Simulation summary

At the rev-vdW-DF2 level, the band of the symmetric Si-O stretch of OH bonded to Si (one mode per cell) at the reacting site before the step O-H* + (O)2Hf(C5H5)(NMe2)* → (O)3Hf(C5H5)* + HNMe2 (earlier: HfCp(NMe2)3 binds at O-H and loses NMe2 as HNMe2, then the grafted group loses NMe2 as HNMe2 to another O-H) on amorphous SiO2 surface model (OH coverage = 4.1 nm⁻²) (1.5 nm² per periodic cell) (remark: not checked against measurements; one small patch, and a learned potential made the glass) shows an IR intensity per cell with the field normal to the surface of 34 km/mol.
According to r2SCAN+rVV10, the band of the rock of CH3 bonded to In and Mo (mixed with the Mo-C stretch of CH3 bonded to In and Mo; the lower in wavenumber of 2 such; one mode per cell) at the reacting site after the step InMe3 → InMe2* + Me* on adsorbate-free Mo(110) (1.1 nm² per periodic cell) (remark: not checked against measurements; the product may have lower forms) has an IR intensity per cell with the field normal to the surface of 0.2 km/mol.
At the rev-vdW-DF2 level, the band of the antisymmetric Hf-O stretch of O bonded to three Hf and W (mixed with the Hf-F stretch of F bonded to Hf and W; one mode per cell) at the reacting site after the step O-H* + WF6 → O-WF5* + HF on hydroxylated monoclinic HfO2(-111), with 2.3 terminal OH and 2.3 bridging OH per nm² (1.3 nm² cell) (remark: not checked against measurements; other bonds also changed, which the equation doesn't show; the product may have lower forms) shows an IR intensity per cell with the field normal to the surface of 1.6 km/mol.
At the DFT-PBEsol level, the band of the O-H stretch of weakly hydrogen-bonded OH bonded to two Al (the lower in wavenumber of 2 such; one mode per cell) at the reacting site after the step O-SiMe3* + Al2Me6 → O-Al2Me5* + SiMe4 (earlier: SiMe3(NMe2) binds at O-H and loses NMe2 as HNMe2) on hydroxylated α-Al2O3(0001), with 15.3 bridging OH per nm² (1.4 nm² cell) (remark: not checked against measurements; the product may have lower forms) shows an IR intensity per cell with the field normal to the surface of 110 km/mol.
According to DFT-PBEsol, the band of the N-C stretch of CH3 bonded to N (mixed with the C-C stretch of CH3 bonded to C; the lower in wavenumber of 2 such; 3 modes per cell) at the reacting site after the step Hf(NEtMe)4 → Hf(NEtMe)3* + NEtMe* on bare buckled-dimer Si(100)-p(2×2) surface (1.2 nm² per periodic cell) (remark: not checked against measurements; the product may have lower forms) has an IR intensity per cell with the field normal to the surface of 17 km/mol.
At the r2SCAN+rVV10 level, the band of the Si-H stretch of SiH bonded to Ge and two Si (mixed with the Si-H stretch of SiH bonded to two Ge and Si; Si-H stretch of SiH bonded to three Ge; one mode per cell) on H/Si0.5Ge0.5(100)-(2×1) with two H per dimer (one on each atom) (1.2 nm² per periodic cell) (remark: not checked against measurements; one random arrangement of the alloy) shows an IR intensity per cell with the field normal to the surface of 3.3 km/mol.
At the r2SCAN+rVV10 level, the band of the bend of CH bonded to two C and Ir (mixed with the C-C stretch of CH bonded to two C and Ir; the 4th highest in wavenumber of 6 such; one mode per cell) at the reacting site after the step RuCp2 → Ru(C5H5)* + C5H5* on iridium(111) carrying a quarter monolayer of oxygen in fcc hollows, (2×2) (1.0 nm² per periodic cell) (remark: not checked against measurements; the product may have lower forms) shows an IR intensity per cell with the field normal to the surface of 0.4 km/mol.
At the rev-vdW-DF2 level, the band of the Mo-O stretch of O bonded to Mo (one mode per cell) at the reacting site after the step MoO2Cl* → MoO2* + Cl* (earlier: MoO2Cl2 dissociates at its bond to Cl) on adsorbate-free Ru(0001) (1.0 nm² per periodic cell) (remark: not checked against measurements; the product may have lower forms) shows an IR intensity per cell with the field normal to the surface of 72 km/mol.
At the r2SCAN+rVV10 level, the band of the scissor of SiH2 bonded to N and O (one mode per cell) at the reacting site before the step O-SiH2(NHtBu)* + H2O → O-SiH2(OH)* + tBuNH2 (earlier: SiH2(NHtBu)2 binds at O-H and loses NHtBu as tBuNH2) on amorphous InGaZnO4 surface model (OH coverage = 6.9 nm⁻²) (1.2 nm² per periodic cell) (remark: not checked against measurements; one small patch, and a learned potential made the glass) shows an IR intensity per cell with the field normal to the surface of 0.1 km/mol.
According to rev-vdW-DF2, the band of the rock of CH3 bonded to N (the lower in wavenumber of 2 such; 2 modes per cell) at the reacting site before the step N-Hf(NH2)(NEtMe)2* + NH3 → N-Hf(NH2)2(NEtMe)* + HNEtMe (earlier: Hf(NEtMe)4 binds at N-H and loses NEtMe as HNEtMe, then NH3 replaces the grafted group's NEtMe with NH2, releasing HNEtMe) on β-Si3N4(0001) surface terminated with 6.0 NH2 and 6.0 NH per nm² (1.5 nm² per periodic cell) (remark: not checked against measurements) has an IR intensity per cell with the field normal to the surface of 1.0 km/mol.